First-principles data

Within LAK on r2SCAN geometries, an O atom (bonded to 2 In and 1 Ga at 1.93 to 2.16 Å) in amorphous indium gallium zinc oxide with an atomic ratio of In:Ga:Zn = 3:2:1 (defect-free, quenched sample 4) (remark: such values missed their lab check; a learned potential made the glass; the sign means little, as η is near 1) is found to have a ¹⁷O QCC (C_Q) of 3.64 MHz.

An O atom (bonded to 2 In, 1 Ga and 1 Zn; to 1 In, 1 Ga and 1 Zn without the defect; 2.48 Å from the defect) at interstitial H (charge -1; as H on metal; nearest metals In at 1.8 Å, Zn at 2.4 Å, Zn at 2.5 Å, In at 2.8 Å and Zn at 3.0 Å) in amorphous indium gallium zinc oxide with an atomic ratio of In:Ga:Zn = 2:1:3 was studied in r2SCAN (remark: such values missed their lab check; a learned potential made the glass; usually not the lowest form at this charge), where its ¹⁷O QCC (C_Q) equals -5.04 MHz and its quadrupole asymmetry parameter η equals 0.56.

An O atom (bonded to 1 In, 1 Ga and 1 Zn; 2.81 Å from the defect) at an O vacancy holding one H (charge +1; as H on metal; the missing O was bonded to 1 In and 3 Zn; nearest metals Zn at 1.8 Å, Zn at 1.8 Å, Zn at 2.0 Å, In at 2.4 Å and Ga at 3.6 Å) in amorphous indium gallium zinc oxide with an atomic ratio of In:Ga:Zn = 1:1:4 was studied in r2SCAN (remark: such values missed their lab check; a learned potential made the glass), where its ¹⁷O QCC (C_Q) equals 4.93 MHz and its quadrupole asymmetry parameter η equals 0.43.

An O atom (bonded to 4 Zn; 3.46 Å from the defect) at an O vacancy (charge 0; the missing O was bonded to 1 In and 2 Zn; nearest metals In at 1.3 Å, Zn at 1.7 Å, Zn at 2.7 Å, Zn at 2.8 Å and Zn at 3.2 Å) in amorphous indium gallium zinc oxide with an atomic ratio of In:Ga:Zn = 5:1:6 was studied in r2SCAN (remark: such values missed their lab check; a learned potential made the glass; includes a lasting rearrangement of the glass), where its ¹⁷O QCC (C_Q) equals 1.75 MHz and its quadrupole asymmetry parameter η equals 0.50.

Within LAK on r2SCAN geometries, an O atom (bonded to 2 In, 1 Ga and 1 Zn; 2.98 Å from the defect) at interstitial H (charge -1; as H on metal; nearest metals Zn at 1.7 Å, Zn at 1.8 Å, In at 3.0 Å, Ga at 3.0 Å and In at 3.2 Å) in amorphous indium gallium zinc oxide with an atomic ratio of In:Ga:Zn = 2:1:2 (remark: such values missed their lab check; a learned potential made the glass; usually not the lowest form at this charge) is found to have a ¹⁷O QCC (C_Q) of 2.45 MHz.

An O atom (bonded to 2 Ga and 1 Zn at 1.80 to 1.99 Å) in gallium zinc oxide (amorphous, 2 Ga per 1 Zn) (defect-free, quenched sample 6) was studied in LAK on r2SCAN geometries (remark: such values missed their lab check; a learned potential made the glass), where its ¹⁷O QCC (C_Q) equals 4.42 MHz.

An O atom (bonded to 3 Zn; 2.94 Å from the defect) at an O vacancy holding one H (charge -1; as H on metal; the missing O was bonded to 1 Ga and 2 Zn; nearest metals Ga at 1.5 Å, Zn at 1.5 Å, Zn at 1.9 Å, Zn at 3.1 Å and Zn at 3.2 Å) in gallium zinc oxide (amorphous, 1 Ga per 5 Zn) was studied in HSE06 on r2SCAN geometries (remark: such values missed their lab check; a learned potential made the glass; it may ionize in a larger cell; metals trap two of the electrons, and in HSE06 such forms are almost never as stable as charge +1), where its ¹⁷O QCC (C_Q) equals 2.26 MHz.

An O atom (bonded to 1 Ga and 2 Zn at 1.79 to 1.97 Å) in amorphous indium gallium zinc oxide with an atomic ratio of In:Ga:Zn = 2:3:1 (defect-free, quenched sample 4) was studied in r2SCAN with semicore states (remark: such values missed their lab check; a learned potential made the glass), where its ¹⁷O QCC (C_Q) equals 5.50 MHz.

An O atom (bonded to 1 In and 2 Ga; 2.44 Å from the defect) at interstitial H (charge -1; as H on metal; nearest metals Ga at 1.5 Å, Ga at 2.6 Å, Ga at 2.7 Å, In at 2.8 Å and Ga at 3.1 Å) in amorphous In-Ga oxide (In:Ga = 1:5) was studied in LAK on r2SCAN geometries (remark: such values missed their lab check; a learned potential made the glass; usually not the lowest form at this charge; includes a lasting rearrangement of the glass), where its ¹⁷O QCC (C_Q) equals 4.99 MHz.

An O atom (bonded to 4 In; 3.25 Å from the defect) at an O vacancy with one H 2.2 Å away (charge -1; as H on metal; the missing O was bonded to 2 In and 1 Zn; the metals nearest to the vacant site are In at 1.6 Å, Zn at 1.7 Å, In at 2.4 Å, Ga at 3.3 Å and In at 3.5 Å) in amorphous In-Ga-Zn oxide (In:Ga:Zn = 3:1:1) was studied in r2SCAN (remark: such values missed their lab check; a learned potential made the glass; it may ionize in a larger cell; metals trap two of the electrons, and in HSE06 such forms are almost never as stable as charge +1), where its ¹⁷O QCC (C_Q) equals 2.15 MHz and its quadrupole asymmetry parameter η equals 0.86.

Within LAK on r2SCAN geometries, an O atom (bonded to 4 In; 3.19 Å from the defect) at interstitial H (charge +1; as a hydroxyl; nearest metals In at 2.5 Å, Zn at 2.5 Å, In at 2.6 Å, In at 2.8 Å and In at 3.0 Å) in amorphous indium gallium zinc oxide with an atomic ratio of In:Ga:Zn = 4:1:1 (remark: such values missed their lab check; a learned potential made the glass; the sign means little, as η is near 1) is found to have a ¹⁷O QCC (C_Q) of -1.67 MHz.

Within LAK on r2SCAN geometries, an O atom (neighbours In at 2.04 Å (which has 5 O), In at 2.06 Å (6 O), In at 2.10 Å (5 O); 2.69 Å from the defect) at an O vacancy (charge 0; the missing O was bonded to 3 In and 1 Ga; nearest metals In at 1.7 Å, Ga at 1.8 Å, In at 2.2 Å, In at 2.6 Å and Ga at 3.0 Å) in indium gallium oxide (amorphous, 1 In per 1 Ga) (remark: such values missed their lab check; a learned potential made the glass) is found to have a ¹⁷O QCC (C_Q) of 3.78 MHz and a quadrupole asymmetry parameter η of 0.38.

An O atom (bonded to 3 In and 1 Zn; 3.87 Å from the defect) at interstitial H (charge -1; as a hydroxyl; nearest metals In at 2.5 Å, In at 2.6 Å, In at 2.6 Å, Ga at 2.7 Å and Zn at 3.0 Å) in amorphous indium gallium zinc oxide with an atomic ratio of In:Ga:Zn = 5:1:3 was studied in LAK on r2SCAN geometries (remark: such values missed their lab check; a learned potential made the glass; it may ionize in a larger cell; metals trap two of the electrons, and in HSE06 such forms are almost never as stable as charge +1; the sign means little, as η is near 1), where its ¹⁷O QCC (C_Q) equals -2.00 MHz.

An O atom (bonded to 1 In and 3 Zn; 3.37 Å from the defect) at an O vacancy holding two H (charge 0; as two H on metals; the missing O was bonded to 2 In and 2 Zn; nearest metals In at 2.1 Å, Zn at 2.2 Å, Zn at 2.4 Å, In at 2.8 Å and Zn at 3.0 Å) in indium zinc oxide (amorphous, 1 In per 2 Zn) was studied in HSE06 on r2SCAN geometries (remark: such values missed their lab check; a learned potential made the glass; includes a lasting rearrangement of the glass), where its ¹⁷O QCC (C_Q) equals 3.58 MHz.

An O atom (bonded to 1 In and 2 Ga at 1.83 to 2.14 Å) in indium gallium oxide (amorphous, 1 In per 2 Ga) (defect-free, quenched sample 3) was studied in r2SCAN with semicore states (remark: such values missed their lab check; a learned potential made the glass), where its ¹⁷O QCC (C_Q) equals 4.90 MHz.

Within r2SCAN, an O atom (bonded to 2 In and 2 Zn; 3.57 Å from the defect) at an O vacancy with one H 2.8 Å away (charge -1; as H on metal; the missing O was bonded to 2 In, 1 Ga and 1 Zn; the metals nearest to the vacant site are In at 1.5 Å, In at 2.1 Å, Zn at 2.2 Å, Ga at 2.2 Å and Ga at 3.4 Å) in amorphous indium gallium zinc oxide with an atomic ratio of In:Ga:Zn = 3:1:2 (remark: such values missed their lab check; a learned potential made the glass; metals trap two of the electrons, and in HSE06 such forms are almost never as stable as charge +1) is found to have a ¹⁷O QCC (C_Q) of -3.01 MHz and a quadrupole asymmetry parameter η of 0.71.